Crystal; Case; Method; Phonon thermal conductivity (κph) [W/m-K]; Isotopically pure lattice thermal conductivity [W/m-K]; Lattice thermal conductivity at a grain size of 100 nm [W/m-K]; Lattice thermal diffusivity αL [mm²/s]; Isochoric heat capacity per unit volume [MJ/(m³ K)]; Heat-capacity-weighted relative anharmonic linewidth (% of phonon frequency)
cubic barium stannate; T/K = 600; r²SCAN; 4.0; 4.0; 3.3; 1.4; 2.78; 5.6